DFT results

Cu2B2SeS3 [#5] by r2SCAN => formation enthalpy -0.4 eV/atom
GaZn3AgS5 [#20], (041) slab by r2SCAN => surface energy γ 0.5 J/m2